Computed values

BEEF-vdW on rev-vdW-DF2 geometries gives an ordered monolayer of the amine C6H7N (R-NH2 → RNH2*, R = phenyl) on bare rutile TiO₂(110) (remark: not checked against measurements; sensitive to the slab's thickness; a small difference, which magnifies errors; at one density or more, not every molecule is bonded to the surface) a differential reaction energy per molecule from 3.49 to 5.23 molecules/nm² (negative = favorable) of -0.5 eV.